1. ordered CuS0.8Se0.2 in R3m: vdW-DF-C09 ΔHf -0.17 eV/atom
2. Na4GeCS6 in Cm: PET-MAD-S 1.6 (machine-learned potential) ΔHf -0.76 eV/atom
3. WFe2B3 in Cmcm: r²SCAN (remark: doubtful: it includes the strain energy of another functional's geometry) ΔHf -0.11 eV/atom
4. LaScHf2O7 in Immm, C2-ordered, unlike-pair fraction 67%: revPBE (remark: doubtful: it includes the strain energy of another functional's geometry) ΔHf -3.23 eV/atom
5. SnZn4O5 in R3m: PBE+D3(BJ) (remark: doubtful: it includes the strain energy of another functional's geometry) ΔHf -1.29 eV/atom
6. CaCNBi in R3m: vdW-DF-cx (remark: doubtful: it includes the strain energy of another functional's geometry) ΔHf 0.05 eV/atom
7. ordered Zr0.5Hf0.5C in P4/mmm: GGA-PBEsol ΔHf -0.97 eV/atom
8. W6HgSiSe6 in P-6: GGA-PBE ΔHf -0.02 eV/atom
9. GaBNSb in P-6m2: PBE+D3(BJ) ΔHf 0.66 eV/atom
10. Cd3Pb2Se4Te in Cm: GGA-PBE ΔHf -0.47 eV/atom
11. Ba2SrHf3O9 in P-3m1: WC (remark: doubtful: it includes the strain energy of another functional's geometry) ΔHf -3.59 eV/atom
12. InScO3 in C2/m: r²SCAN (remark: doubtful: it includes the strain energy of another functional's geometry) ΔHf -2.79 eV/atom
13. TlAlTe2 in I4/mcm: r²SCAN ΔHf -0.57 eV/atom
14. Al4NPAs2 in R3m: MACE-MPA-0 (machine-learned potential) ΔHf -0.50 eV/atom
15. Sn3SO6 in P2_1/m: DFT-LDA ΔHf -1.49 eV/atom
16. Ta2W2Ge3Si5 in Pm: BLYP (remark: doubtful: it includes the strain energy of another functional's geometry) ΔHf 0.14 eV/atom
17. Sc4V3As3 in P6_3mc: GGA-PBE ΔHf -0.49 eV/atom
18. Sn3Si4Ge7 in R3m, R3m-ordered, unlike-pair fraction 29%: AM05 ΔHf 0.08 eV/atom
19. Pb2TiSnO6 in P4mm: rVV10 ΔHf -2.02 eV/atom
20. Sc2InGaO6 in R3: GGA-PBE ΔHf -2.57 eV/atom
21. Ba2SrMn6O15 in C2/m: PBE+U ΔHf -2.18 eV/atom
22. ordered WTe1.5S0.5, sheet: GGA-PBEsol ΔHf -0.26 eV/atom
23. Nb4VC2N3 in P-6m2: PBE+SOC (remark: doubtful: it includes the strain energy of another functional's geometry) ΔHf -0.89 eV/atom
24. TaWMo2P4 in P3m1: PET-MAD-S 1.6 (machine-learned potential) (remark: doubtful: it relaxed to a cell whose proportions differ from the given one's by over 8%) ΔHf 0.00 eV/atom
25. ordered Zr0.75Ti0.25Se2 in Pmm2: DFT-LDA ΔHf -1.03 eV/atom
26. ordered In0.5Ga0.5S in Pmn2_1: rSCAN (remark: doubtful: it includes the strain energy of another functional's geometry) ΔHf -0.70 eV/atom
27. Ir2Cu in I4/mcm: SevenNet-0 (machine-learned potential) ΔHf 0.33 eV/atom
28. hafnium germanate (HfGeO4) in Pmn2_1: GGA-PBE (remark: doubtful: it includes the strain energy of another functional's geometry) ΔHf -2.45 eV/atom
29. Nb2Mo2CAs3 in P3m1: vdW-DF ΔHf -0.14 eV/atom
30. YInN2 in Imm2: GGA-PBE ΔHf -0.67 eV/atom
31. Sc2InN3 in C2/m, C2/m order with 39% unlike pairs: GGA-PBE (remark: doubtful: it includes the strain energy of another functional's geometry) ΔHf -1.18 eV/atom
32. ordered Ta0.25Nb0.75N in Pmm2: GGA-PBE (remark: doubtful: it includes the strain energy of another functional's geometry) ΔHf -1.16 eV/atom